{"compound": "hydroxylated α-Al2O3(0001), with 15.3 bridging OH per nm²", "system": "C atom (bonded to H, 2 C and Mg; one of 3 alike) of intact adsorbed MgCp2, coverage 0.73 per nm²", "method": "r²SCAN on r²SCAN+rVV10 geometries", "remark": "partly dissociated, with a bond stretched by over 18%", "Bader charge of C (ground state) [e]": -0.21, "Bader charge of C (with the core hole, counting its charge) [e]": -1.30, "adsorbate's gain of Bader electrons with the core hole (which overstates the charge transfer)": 0.08, "range of the initial-state C 1s shifts over the like atoms (highest less lowest) [eV]": 0.08}